Calculated properties

reaction Mo((CH3)3CN)2Cl2(g) + 4 (CH3)3CNH2(g) → Mo(s) + 6 HCN(g) + 18 CH3(g) + 2 HCl(g)
functional: optB88-vdW//rev-vdW-DF2
remark: this method missed its lab check, putting depositions too far uphill
electronic reaction energy: 46.61 eV
reaction free energy with each gas at 1 bar (200 °C): 26.85 eV
reaction free energy with each gas at 1 bar (300 °C): 23.43 eV
reaction free energy with each gas at 1 bar (400 °C): 20.02 eV